DFT results

rhombohedral GdSbI₆ (space group R3) by r²SCAN+rVV10 -> volume 42.2 Å³ per atom
AlB2-type TiB₂, dilute Nb solute by r²SCAN -> heat of solution of Nb -2.50 eV, heat of solution of Nb at saturation -0.09 eV, change of volume by one atom of Nb 2.2 Å³